Computed values

crystal, symmetry, case, theory, remark, result
Si(100) (2×1) reconstructed surface with every dimer atom capped by one H, -, "reaction Si-H* + SiMe3(NMe2) → Si-NMe2* + SiHMe3 (SiMe3(NMe2) = (dimethylamino)trimethylsilane), 1.18 nm² cell", optB88-vdW//r2SCAN+rVV10, not checked against measurements, "final-state energy with products adsorbed, relative to reactants at infinite separation -0.48 eV; ΔE, separated reactants → separated products -0.11 eV; byproduct desorption energy, E_des 0.37 eV"
gaseous BMe2F, -, name: fluorodimethylborane, PBE0-D3(BJ)//ωB97X-D3(BJ), -, vertical ionization energy 10.99 eV; first adiabatic ionization energy 10.20 eV
gaseous HfCp, -, name: (cyclopentadienyl)hafnium, B2GP-PLYP-D3(BJ)//ωB97X-D3(BJ), not checked against measurements; spin-contaminated, vertical ionization energy 5.98 eV; vertical first electron affinity 0.18 eV
gaseous TeCl(OMe), -, name: chloro(methoxo)tellurium, binary-encounter-Bethe (BEB) theory on Hartree-Fock orbitals with an ωB97M-V threshold, not checked against measurements, maximum total electron ionization cross section σ_max 11.9 Å²; electron kinetic energy at the ionisation cross-section peak (E_peak) 70 eV
monoclinic hafnium oxide, #14, "hydrogen in an interstitial position neighboring nitrogen in an interstitial position, net spin 1 μB at charge -1 and 0 μB at charge -2, in a metastable form at charge -2", HSE06, one charge is never the lowest (negative U); the same atoms are lower as another defect; such energies were too low in their lab check, vertical photoluminescence energy for electron capture at charge -1 1.14 eV; vertical photoionization energy for electron emission from charge state -2 4.43 eV
SiCl4 adsorbed on amorphous SiO2 with 2.1 OSiMe3 and 2.1 OH per nm², -, "coverage 0.69 per nm², intact", CCSD(T)-corrected RPA+rSE//r2SCAN+rVV10, "not checked against measurements; one small patch, and a learned potential made the glass", adsorbate binding energy Eb (more negative = stronger binding) -0.44 eV
wz-GaN with a cation-site Sc concentration of 16.7%, -, "(0001) film at -1% biaxial strain, one quasi-random Ga40Sc8N48 cell, lowest unconstrained path found for polarization reversal in 48 formula units", HSE06 on r2SCAN+rVV10 geometries, not checked against measurements, ΔEsw (switching barrier) 101.0 meV per formula unit
gaseous ZrCl3(NMe2), -, name: trichloro(dimethylamido)zirconium, ωB97M-V//ωB97X-D3(BJ), -, N(2p) character of the hole left by vertical ionisation 62 %; H(1s) character of the hole left by vertical ionisation 16 %; Zr(4d) character of the hole left by vertical ionisation 9 %; Cl(3p) character of the hole left by vertical ionisation 7 %; C(2p) character of the hole left by vertical ionisation 4 %; rms radius of the orbital vacated by ionization without geometry relaxation 1.7 angstrom